Calculated properties

Task: estimate the r2SCAN result for the Br_O defect in orthorhombic HfO2 [Pca21, #29] (Wyckoff 4a site, coordinated by 3 Hf and 1 O, mean neighbour distance 2.21 Å) (remark: this charge state isn't settled).
Answer: closest bromine–hafnium distance, charge state -1 2.46 Å, magnitude of the Br displacement from its lattice site for defect charge -1 0.30 Å, closest bromine–hafnium distance, charge state -2 2.48 Å, magnitude of the Br displacement from its lattice site for defect charge -2 0.28 Å, closest bromine–hafnium distance, charge state -3 2.47 Å and magnitude of the Br displacement from its lattice site for defect charge -3 0.30 Å